{"compound": "RuNiAl₂", "space_group": "No. 123", "system": "(001) biaxial strain, ε = -2%", "method": "DFT (PBEsol)", "strain component in the direction normal to (001) [%]": 1.632}
{"compound": "CuBiN₂", "space_group": "No. 122", "method": "DFT-LDA", "cell volume per atom [Å³/atom]": 14.0}
{"compound": "Ge₂HfTiO₆", "space_group": "No. 123", "method": "r2SCAN meta-GGA", "remark": "doubtful", "harmonic mean of the directional hole effective masses [m0]": 1.551}
{"compound": "Rb2FBr", "space_group": "P4/mbm", "system": "+1% uniaxial strain along [100]", "method": "r2SCAN meta-GGA", "strain energy per atom [meV atom⁻¹]": 0.253, "uniaxial normal stress (compression negative) [GPa]": 0.267}